DFT results

Bi1 Ge1 Sb1 Te4 (R3m), neutral Te_Sb, 28-atom supercell | rev-vdW-DF2 | average nearest-neighbor outward relaxation at the defect site 0.040 angstrom | maximum atomic displacement in the host lattice 0.101 angstrom